First-principles data

* spinel S4Sc2Zn, S(i), in the growth that favours it most: r²SCAN with HSE06 band edges formation energy with Fermi level in mid gap 1.87 eV
* B-Ta2O5 (C2/c), La on Ta's site, in the growth that favours it most: r²SCAN with HSE06 band edges formation energy with Fermi level at valence band top (charge -2) 8.24 eV
* AsBeGeP(011) surface (I212121, no. 24), a half layer of As termination above Be, from the bulk band edges: r2SCAN ionization potential 4.74 eV
* thallium aluminum fluoride (Tl2AlF5) (Cmcm, no. 63), (100)-oriented surface, a half layer of Tl termination above F: r2SCAN surface energy 0.16 J/m²